r2SCAN+rVV10 gives a 6-atom Mo cluster on α-cristobalite SiO₂(101) at 4.9 Cl nm⁻² (lowest-lying isomer found, unreacted with the support) (remark: this method missed its lab check; rests on an intact structure that is metastable against reacting with the surface) a binding energy per atom against isolated adatoms (positive if bound) of 2.57 eV, an energy to detach one atom as an isolated adatom of 4.09 eV, an energy per atom relative to the bulk metal of 3.18 eV, a binding energy per atom against free atoms (positive if bound) of 2.81 eV, an energy to split into adsorbed clusters of 4 and 2 atoms of 4.31 eV and an energy to split into adsorbed clusters of 3 and 3 atoms of 6.90 eV. r2SCAN+rVV10 gives W_5/CH₃–Si(111) (one CH₃ on each top-layer Si atom) (lowest-lying isomer found, unreacted with the support) (remark: this method missed its lab check; rests on an intact structure that is metastable against reacting with the surface) a binding energy per atom against isolated adatoms (positive if bound) of 3.84 eV and an energy to split into adsorbed clusters of 3 and 2 atoms of 7.33 eV. DFT-PBEsol gives a 2-atom indium nucleus on the clean TiN(100) surface (lowest-lying isomer found, unreacted with the support) (remark: the same calculation in r2SCAN+rVV10 missed its lab check) a binding energy per atom against isolated adatoms (positive if bound) of 0.41 eV, an energy to detach one atom as an isolated adatom of 0.82 eV and a binding energy per atom against free atoms (positive if bound) of 2.28 eV.